DFT results

| Formula | Space group | Functional | Remark | Highest phonon wavenumber at q = 0 (without LO–TO splitting) [cm^-1] |
|---|---|---|---|---|
| Pd2Zn5 | P4/mbm | MACE-MPA-0 (machine-learned potential) | without LO-TO splitting | 209 |